{"formula": "α-NaFeO2-type potassium bismuth sulfide", "case": "neutral Bi vacancy (VBi), 28-atom cell, chemical potentials of the pure elements", "xc": "PBEsol", "defect formation energy [eV]": 4.9}
{"formula": "(010) ordered Si₀.₅Sn₀.₅ surface", "sg": "Cm", "case": "6.3 Å slab, dangling bonds saturated with H", "xc": "PBEsol", "valence band maximum below the vacuum level [eV]": 4.7}
{"formula": "ordered Ga₀.₅Al₀.₅N", "sg": "Cm", "case": "Si at the Al position (SiAl) (site 2 of 3), sublattice concentration 1/9", "xc": "PBEsol", "substitution energy E_sub [eV]": 2.4}
{"formula": "MgS (magnesium sulphide)", "sg": "P6₃mc", "case": "(101̄0) surface plane, d_slab = 3.5 Å", "xc": "HSE06@PBE", "electron affinity χ [eV]": 3.4}
{"formula": "breithauptite (nickel antimonide)", "sg": "P6₃/mmc", "case": "neutral Ni vacancy (VNi), antimony-rich, 48 atoms/cell", "xc": "r2SCAN", "defect formation energy [eV]": 0.1}
{"formula": "(010) ordered Ge₀.₅Si₀.₅O₂ surface", "sg": "P2₁/c", "case": "d_slab = 10.9 Å", "xc": "PBE", "specific surface energy [J/m^2]": 0.8}
{"formula": "CuAl", "sg": "R3̄m", "case": "Fe at the Cu position (FeCu), sublattice concentration 1/16", "xc": "PBEsol", "D(E) averaged from about 0.4 eV below to about 0.4 eV above EF [states/eV per atom]": 0.383, "spin polarization ratio near the Fermi energy [%]": -8.53, "net μ_spin per cell [Bohr magnetons]": 1.574, "maximum local spin moment [Bohr magnetons]": 1.567}
{"formula": "4H-germanium", "case": "Si at a substitutional site (SiGe) (site 2 of 2), sublattice concentration 1/32", "xc": "HSEsol", "computed maximum gap around the Fermi energy [eV]": 0.610, "computed energy gap between occupied and unoccupied states [eV]": 0.610}